First-principles data

- monoclinic ZrO2, carbon–vacancy complex (C(O)–V(O)), charge -1, spin 1/2, on the O site with 4 Zr at a mean 2.21 Å and the O site with 3 Zr at a mean 2.09 Å, about C1 symmetry, nucleus: Zr with 5 O at 2.11 to 2.20 Å and 1 C at 2.12 Å, 4.15 Å from the atom with the most spin: r2SCAN on HSE06 geometries (remark: hardly checked against measurements for such a metal; the orbital term is left out, and may be large; the isotropic part lacks core polarization; in a test radical the isotropic part was over 25% off the all-electron value) ⁹¹Zr anisotropic hyperfine coupling constant b (A∥ = a + 2b) -5.00 MHz